Task: estimate the TASK result for Mg in place of Ga with additional H near the interface of amorphous SiO2 atop amorphous InGaZnO4 in model 2 (3.9 Å into the amorphous InGaZnO4 from interface 1) (remark: one site in one model; shallow levels aren't counted).
Answer: stable charge across the gap of amorphous InGaZnO4 0.00 e

Task: estimate the r2SCAN result for O vacancy with 2 added F atoms near the amorphous Al2O3/amorphous InGaZnO4 interface (6.4 Å into the amorphous InGaZnO4 from interface 1) (remark: one site in one model; shallow levels aren't counted).
Answer: stable charge across the gap of amorphous InGaZnO4 0.00 e